First-principles data

With DFT-r2SCAN, we obtain for a neutral Rh vacancy defect in ScRhZn4 (F-43m, No. 216) (24-atom supercell) a calculated gap between filled and empty levels of 0.000 eV.